Computed values

## surface formed when 12.5 F atoms per nm² are added to clean Ge(100) with p(2×2) dimer buckling, recoil ejection of GeF from the surface, kick along the outward normal to the group GeF as a whole, which has 2 Ge-Ge and 2 Ge-F bonds to the surface and whose Ge lies 1.73 Å below the highest atom, 1.28 nm² cell at 0 K, one trajectory after a recoil of 5.754 eV
r²SCAN molecular dynamics results
force on the GeF group directed back towards the surface at 147.75 fs: 0.39 eV/Å
force on the GeF group directed back towards the surface at 177.17 fs: 0.35 eV/Å